First-principles data

When a Ga atom (bonded to 5 O at 1.82 to 2.12 Å) in amorphous InGaZnO4 (cooled at 270 K/ps) (defect-free, quenched sample 8) is calculated with r²SCAN (remark: such values missed their lab check; a learned potential made the glass), the ⁷¹Ga quadrupole coupling constant (C_Q) is 20.1 MHz and the EFG tensor asymmetry is 0.78.